Pd2Al3Sn in Pn-3m by PET-OMAD-S (machine-learned potential) => ΔEf -0.55 eV per atom
Ti2As (titanium arsenide) in P-62m by rev-vdW-DF2 (remark: doubtful: the average over energy may be far from the value at the Fermi level itself, and can even change the other way) => average DOS within approximately ±0.2 eV of the Fermi level 1.203 states/eV per atom
Hf4AlSiC2 in P-6m2 by vdW-DF3-opt1 => average DOS within approximately ±0.2 eV of the Fermi level 0.378 states/eV per atom
intermetallic Sr2PdAl3 in P-6m2 by PET-OMat-S (machine-learned potential) => elastic constant C44 24.31 GPa, maximum zone-centre vibrational frequency of the computational cell 360.0 cm-1, Poisson's ratio from the Hill-averaged bulk and shear moduli 0.286, longitudinal sound speed in the polycrystalline material 4.246 km s⁻¹, transverse sound velocity vt of the polycrystalline aggregate 2.324 km s⁻¹, elastic-constant Debye temperature TD 257.9 K
Sc2HfZn6 in P6/mmm by MS-PBEl => calculated VBM–CBM gap 0.00 eV
NiB in Cmcm, +3% shear strain between [010] and [100] by MACE-MPA-0 (machine-learned potential) => E_strain 2.760 meV per atom, τ_shear 3.707 GPa
Sc2GeSe in R-3m by r²SCAN => phonon-induced electrical resistivity parallel to the basal plane at 300 K 24.41 uOhm cm, c-axis electron-phonon resistivity at 300 K 27.35 uOhm cm, electron-phonon coupling parameter 0.127, electronic MFP λe (T = 300 K) 19.52 nm
Cu2ZnI4 (copper zinc iodide) in I-42m by GFN1-xTB (tight binding) => mean atomic volume 32.8 A^3/atom
Co3CuAl4 in P4/mmm by optPBE-vdW => average DOS within approximately ±0.2 eV of the Fermi level 0.419 states/eV per atom
intermetallic LaPt4Pd in P-6m2 by AM05+SOC (remark: doubtful: it includes the strain energy of another functional's geometry) => ΔEf -0.67 eV per atom
Zn5S3TeSe in P1 by MACE-MPA-0 (machine-learned potential) => K0 59 GPa
GaAl4P3As2 in R3m by PBEsol => mean atomic volume 21.3 A^3/atom